Within r2SCAN+rVV10, GeBiTe2Se (C2) (remark: doubtful: it includes the strain energy of another functional's geometry) is found to have an energy of mixing from GeBiTe3 and GeBiSe3 in the P-31m structure of 7.552 meV/atom.